[r²SCAN+rVV10] In(OH)₃ (space group Cc, no. 9), window: 2500 4000: strongest infrared line between 2500 and 4000 cm⁻¹ = 3412 cm⁻¹, strength of the strongest infrared line between 2500 and 4000 cm⁻¹ = 1131 km/mol per formula unit, strength per volume of all the infrared lines between 2500 and 4000 cm⁻¹ = 57.45 km/mol per Å³, share of the strongest infrared line between 2500 and 4000 cm⁻¹ in the strength of all = 21 %, highest vibration at Γ, without the longitudinal shift = 3641 cm⁻¹